First-principles data

Within PET-OMat-S (machine-learned potential), tetragonal Al1 Co2 Ti1 (P4/mmm) is found to have a volume of 12 Å³/atom. Within PBEsol, orthorhombic Cd3 Hg1 Se1 Te4 Zn1 (C222) is found to have a volume of 31 Å³/atom.